Simulation summary

Calculations on B3N2As in No. 156 (under 4 GPa) with r2SCAN yield a mean density of states in a window of roughly ±0.2 eV centred on E_F of 0.074 states/eV per atom, an orientationally averaged unscreened plasma frequency of 3.141 eV, a Drude ħω_p (ab-plane component) of 3.431 eV, a Drude ħω_p (c-axis component) of 2.461 eV, an orientationally averaged ρλ figure of merit of 32.85 10⁻¹⁶ Ω m² and a ρλ perpendicular to the c-axis of 28.33 10⁻¹⁶ Ω m².